r²SCAN predicts that intermetallic TiNiCuAl (F-43m, no. 216) (-1% isotropic strain within the (001) plane) has a V/N of 12.8 Å³/atom.
PET-OMat-S (machine-learned potential) predicts that ordered ScTe0.5Se1.5 (P1, no. 1) has a V/N of 26.5 Å³/atom.
PET-OMat-S (machine-learned potential) gives Al4In2AsSb5 (P3m1, no. 156) a B0 of 45 GPa.
r²SCAN predicts that MgGa2Te4 (I-4) has an elastic constant C33 of 45.38 GPa, an elastic constant C44 of 24.89 GPa, a Poisson's ratio (Voigt–Reuss–Hill average) of 0.261, a longitudinal wave velocity of the polycrystalline aggregate of 3.260 km s⁻¹, a transverse acoustic velocity vT in polycrystalline form of 1.854 km s⁻¹ and a ΘD (elastic) of 191.9 K.
PBEsol predicts that germanium carbide (GeC) (R-3m, no. 166) (ε_biax = +3% in the (10-10) plane, all other strains zero) has a computed minimum vertical band gap of 1.389 eV.
PBEsol predicts that AuAgLu2Sr2S6 (Amm2, no. 38) has a B0 of 61 GPa.
r²SCAN gives Sb4AlN5 (R3m, no. 160) (cell parameters taken from In4AlN5) a lowest zone-center optical phonon frequency (negative if imaginary) of -39.71 cm-1.
HSE06 gives ordered Cs0.5Rb0.5Te (Pmc21, no. 26) (-1% isotropic strain within the (001) plane) a length of lattice vector a of 4.941 Å, a b lattice parameter of 6.142 Å, a length of lattice vector c of 11.53 Å, a crystallographic density Dx of 4.495 g/cm^3, a mean NN distance of 3.272 Å and a shortest Rb–neighbor distance in the first coordination shell of 3.697 Å.
r²SCAN predicts that intermetallic WRuIr2 (P4/mmm, no. 123) has a mean density of states in a window of roughly ±0.2 eV centred on EF of 0.440 states/eV per atom, an avg. Fermi velocity vF of 5.849 10⁵ m/s, a ħω_p (directional average) of 5.768 eV, a ħω_p,ab of 5.608 eV, a Drude ħω_p (c-axis component) of 6.076 eV and a ρ0λ averaged over transport directions of 11.01 10⁻¹⁶ Ω m².
r²SCAN predicts that intermetallic Ag4ZnCuAl2 (Cmmm, no. 65) has a V/N of 15.4 Å³/atom.
HSE06 gives Mg2Cd3S5 (R-3m) (+2% biaxial strain in the (10-10) plane) a computed electronic band gap of 1.86 eV.
r²SCAN gives TlAg2InCl6 (R-3) a crystallographic density Dx of 4.229 g/cm^3, a mean NN distance of 2.646 Å, a length of lattice vector a of 6.785 Å, a length of lattice vector c of 22.09 Å and an average distance from Ag to its 3 nearest neighbors of 2.723 Å.
LAK gives ordered PbSe0.8Te0.2 (R-3m, no. 166) (remark: doubtful) a mh* (harmonic average over directions) of 0.160 mₑ.
HSE06 predicts that Hf3S5Te (P3m1, no. 156) has a mean density of states in a window of roughly ±0.2 eV centred on EF of 0.146 states/eV per atom.
M06-SX gives BeAg2Br4 (I-42m) a V/N of 28.7 Å³/atom.
HSEsol predicts that HfZr3Al4 (Cm) has a computed electronic band gap of 0.00 eV.